Task: estimate the PBEsol result for MnRh2Al3 (No. 123).
Answer: magnetic moment per atom 0.27 μ_B/atom

Q: What does r2SCAN give for BaSr2Tl3Sn3H3 (R3)?
A: The density is 6.774 g/cc, the average nearest-neighbor distance is 2.418 Å, the lattice parameter a is 8.221 Å, the c-axis lattice parameter is 16.14 Å and the mean first-shell distance ⟨R⟩ for the Tl site is 2.029 Å.

Task: estimate the evGW0@r²SCAN result for SrBiS2Cl (No. 12).
Answer: calculated band gap 3.24 eV

Q: What does r2SCAN give for WCu2Ni (No. 47)?
A: The density is 12.43 g/cc, the average nearest-neighbor distance is 2.504 Å, the lattice parameter a is 2.562 Å, the b-axis length is 3.687 Å, the c-axis lattice parameter is 5.230 Å and the ⟨dNN⟩ (Cu site, 12-fold coordination) is 2.595 Å.